Computed values

| Formula | Space group | Functional | Remark | Result |
|---|---|---|---|---|
| NASICON-type CsHf₂(PO₄)₃ | - | r2SCAN | - | Pugh's ratio B/G 2.06; longitudinal elastic wave velocity (vl) 6.35 km/s; transverse wave speed cT 3.45 km/s; vm 3.85 km/s; Debye temperature θD 468 K; minimum lattice thermal conductivity κ_min 1.2 W m-1 K-1 |
| Li₁₁Nb₁₂O₃₆ | P1 | r2SCAN | - | elastic constant C24 9.9 GPa; elastic constant C25 -2.3 GPa; elastic constant C26 2.8 GPa; elastic constant C34 1.3 GPa; elastic constant C35 1.4 GPa; elastic constant C36 0.1 GPa |
| Hf4GeAs3 | P-3m1 | r2SCAN | metallic, and in good metals electrons carry most of the heat | Pugh's ratio B/G 1.67; longitudinal elastic wave velocity (vl) 4.73 km/s; transverse wave speed cT 2.73 km/s; vm 3.03 km/s; Debye temperature θD 333 K; minimum lattice thermal conductivity κ_min 0.77 W m-1 K-1 |
| Ca₂ScWO₆ | C2/m | r2SCAN+U | - | density-of-states mass of conduction electrons 2.2 m_e; effective density of states in the conduction band at 300 K 7.9e+19 cm⁻³; energy separation to the next conduction band of the same spin 0.11 eV; valence-band hole effective mass 6.2 m_e; density of states effective mass of holes 12 m_e; effective valence band density of states (300 K) 1e+21 cm⁻³ |